DFT results

| Compound | Symmetry | Method | Remark | Formation energy [eV/atom] |
|---|---|---|---|---|
| Ga3NPAs | P3m1 | PBEsol | - | -0.17 |
| BaAl2AgSi (barium aluminum silver silicide) | I4mm, No. 107 | SOGGA | - | -0.34 |
| Ge3C | P3m1 | PBEsol | - | 1.00 |
| intermetallic TaRuFeZn | F-43m, No. 216 | HSE06 | doubtful | -0.07 |
| ordered ZnGe0.5Si0.5SbAs | C2, No. 5 | HSE06 | - | -0.13 |
| CuGeAsS | R3m | HSE06 | - | -0.29 |
| CdAl2Se4 | Cccm | PBEsol | - | -0.63 |
| Al2B4AsP5 | Cm | PBEsol | doubtful: it relaxed to a cell whose proportions differ from the given one's by over 8% | -0.19 |
| intermetallic Ni3CuSn2 | P6/mmm, No. 191 | N12 | - | -0.13 |
| CrAuSe4 (chromium gold selenide) | P2/m, No. 10 | LDA | doubtful: it includes the strain energy of another functional's geometry | -0.16 |
| intermetallic WMoRhAg | Pmmm, No. 47 | HSE06 | - | 0.40 |
| MoCoP (molybdenum cobalt phosphide) | P-62m, No. 189 | PBEsol | - | -0.73 |
| CaCdO2 (calcium cadmium oxide) | Pnma, No. 62 | PBEsol | - | -1.99 |
| Zr3RhSi3Ge2 | P-62m, No. 189 | r2SCAN | - | -0.55 |
| ordered CaSe0.25S0.5Te0.25 | Pmmm, No. 47 | PBEsol | - | -1.97 |
| ordered AuScSe0.5S1.5 | Cm, No. 8 | HSE06 | - | -1.20 |